Computed values

an NbOI2-type monolayer of NbOFCl (F above, Cl below), relaxed from a polar start by r2SCAN+rVV10 (remark: not checked against measurements; another form is lower than the polar one) => d_min(Nb–O) for Nb with CN = 6 1.84 Å, maximum Nb-O distance for Nb with 6 neighbors 2.01 Å, d_min(Nb–F) for Nb with CN = 6 2.10 Å, maximum Nb-F distance for Nb with 6 neighbors 2.14 Å, d_min(Nb–Cl) for Nb with CN = 6 2.41 Å, maximum Nb-Cl distance for Nb with 6 neighbors 2.49 Å